formula  space group  case  method  remark  result
FeCo7  P-6m2, hexagonal  -  PBEsol  -  unit cell dimension a 4.910 Å; lattice constant c 3.997 Å; density 9.320 g/cc; average nearest-neighbor distance 2.448 Å; shortest Fe nearest-neighbour distance 2.454 Å; distance from Fe to its farthest first-shell neighbor 2.455 Å
SnSi3O8  Cmmm, orthorhombic  -  PBE+D3(BJ)  -  calculated band gap 3.77 eV
La2O2Te  I4/mmm, tetragonal  -  GW (G0W0@PBEsol)  -  calculated band gap 3.13 eV
Fe2CoPd  P4/mmm, tetragonal  -  PBEsol  -  net magnetic moment μ 1.84 μB per atom
Zr2SSe3  -  two-dimensional crystal  PW91  -  VBM depth below vacuum 6.44 eV
InAs  Pa-3, cubic  -  r2SCAN  -  lowest optical phonon frequency at Γ (imaginary shown as negative) 49.07 1/cm
HfSiSe  P4/nmm  -2% biaxial strain in the (001) plane  PBEsol  without LO-TO splitting  highest phonon wavenumber at q = 0 (without LO–TO splitting) 357 1/cm
Ba2AlNbO6  P4/mmm, tetragonal  -  PBEsol  -  bulk modulus B0 169 GPa
Cu2InGaO4  P-3m1  -  GW (G0W0@PBEsol)  -  calculated min. direct gap 1.983 eV
Cd5S3Se2  R3m  -1% biaxial strain in the (0001) plane  r2SCAN  -  calculated min. direct gap 1.137 eV
HfSiTe  -  two-dimensional crystal, +0.5% in-plane biaxial strain  r2SCAN  -  strain energy 0.642 meV per atom; mean in-plane stress (σxx + σyy)/2 (negative in compression) 1.090 N/m
Zr3TiN4  R-3m, rhombohedral  -  PBEsol  -  ΔEf -1.93 eV atom⁻¹